rhombohedral Hf₈Zr₃ (R3̄m) | r2SCAN | average Hf Bader charge -0.09 e | average Zr Bader charge 0.25 e
SrAg6Au6 (Immm) | r2SCAN | average Sr Bader charge 1.50 e | average Ag Bader charge 0.09 e | average Au Bader charge -0.34 e
orthorhombic RuOF₂ (Pca2₁) | r2SCAN+rVV10 | average Ru Bader charge 2.02 e | average O Bader charge -0.93 e | average F Bader charge -0.55 e
rhombohedral MnTi(BO₃)₂ (R3̄) | r2SCAN+U | average Mn Bader charge 1.62 e | average Ti Bader charge 2.46 e | average B Bader charge 2.42 e | average O Bader charge -1.49 e